{"formula": "ZrCo2RuB", "sg": "#123", "xc": "r2SCAN meta-GGA", "EFG Vzz (Zr) [×10²¹ V/m²]": 3.72, "quadrupole asymmetry parameter for zirconium": 0.00, "absolute value of eQV_zz/h at the zirconium nucleus [MHz]": 15.8, "highest NQR transition frequency for Zr [MHz]": 4.75, "EFG Vzz (Co) [×10²¹ V/m²]": -4.34, "quadrupole asymmetry parameter for cobalt": 0.18}
{"formula": "MgHfPdAu", "sg": "#216", "xc": "r2SCAN meta-GGA", "5d-projected electron count per Hf site in the occupied bands": 3.2, "EF-referenced center of mass of the occupied Hf 5d partial DOS [eV]": -2.79, "4d-projected electron count per Pd site in the occupied bands": 9.4, "EF-referenced center of mass of the occupied Pd 4d partial DOS [eV]": -3.49, "5d-projected electron count per Au site in the occupied bands": 9.6, "EF-referenced center of mass of the occupied Au 5d partial DOS [eV]": -5.60}